amorphous Ga₂O₃ (a-Ga₂O₃), O atom (of a hydroxyl; neighbours Ga at 1.88 Å (which has 4 O), Ga at 1.96 Å (6 O); H at 0.978 Å; 0.98 Å from the defect) at interstitial H (charge +1; as a hydroxyl; nearest metals Ga at 2.4 Å, Ga at 2.5 Å, Ga at 2.5 Å, Ga at 2.6 Å and Ga at 3.0 Å) by LAK ΔSCF on r2SCAN geometries (remark: a learned potential made the glass; without the cell's charged background, about 0.2 eV higher per unit of positive charge) -> core-level O 1s binding-energy shift (relative to its element's mean in the defect-free film) 1.42 eV
hydroxylated m-ZrO₂(-111) slab with 4.5 bridge-bonded OH per nm² of surface, Hf atom (bonded to 4 I, and to 2 O of the surface) of intact adsorbed HfI4, adsorbate coverage of 0.75 per nm² by HSE06 ΔSCF on r2SCAN+rVV10 geometries (remark: not checked against measurements; a bond of the surface opens; less sure for a transition metal in a compound) -> core-level Hf 4f7/2 binding-energy shift (relative to Hf bonded to 4 I in gaseous HfI4) -1.97 eV